Computed values

Sn3Ge5 (space group P-43m, No. 215)
functional: PBEsol
atomic volume: 27.1 A^3/atom

InGa2Al2Sb5 (space group R3m, No. 160), biaxially strained by +1% in the (0001) plane
functional: PBE
atomic volume: 31.8 A^3/atom

HgZnGa4S8 (space group C2)
functional: revPBE
directionally averaged hole effective mass (harmonic mean): 0.499 m_0

Cr2O3 (chromium(III) oxide) (space group R-3c, No. 167)
functional: r2SCAN
largest local magnetic moment (spin contribution): 2.291 μ_B
measured: ordered moment = 2.8 μB (corundum, for Cr, neutron diffraction)

ScAlO3 (scandium aluminate) (space group R32, No. 155)
functional: PBE
effective mass of electrons: 1.86 m_0

CuNiSe2 (space group P3m1, No. 156), biaxially strained by +1% in the (0001) plane
functional: r2SCAN
strain component in the direction normal to (0001): -0.683 %

Ga2AlSb3 (space group Imm2, No. 44), uniaxially strained by +1% along [100]
functional: PBE
remark: doubtful: the gap is so narrow that the bands may be crossed or inverted
calculated lowest direct bandgap: 0.124 eV

Ca2H2ClBr (space group P4mm, No. 99), -3% biaxial strain in (001), no Poisson relaxation
functional: PBE+D3(BJ)
calculated bandgap: 3.89 eV

Co2GeSi (space group P21, No. 4), uniaxially strained by +1.5% along [100]
functional: MACE-MPA-0+D3(BJ) (machine-learned potential)
atomic volume: 11.3 A^3/atom

ScTaBO (space group P-6m2, No. 187)
functional: PBEsol
density of electronic states g(E) within roughly 0.2 eV on either side of the Fermi level: 0.231 states/eV per atom

PtSi (platinum silicide) (space group Pnma, No. 62), with the lattice vectors of NiSi
functional: PBE
⟨dNN⟩: 2.327 Å
average distance from the Pt site to its 10 nearest neighbors: 2.496 Å

LaCo2Ge2 (space group I4/mmm)
functional: PBEsol
density of electronic states g(E) within roughly 0.2 eV on either side of the Fermi level: 0.877 states/eV per atom
direction-averaged Drude plasma frequency: 3.833 eV
ωp (basal plane): 3.060 eV
free-carrier plasma energy in the c direction: 5.034 eV
mean ρ0 × λ over crystal directions: 13.47 10⁻¹⁶ Ω m²
ρλ perpendicular to the c-axis: 18.32 10⁻¹⁶ Ω m²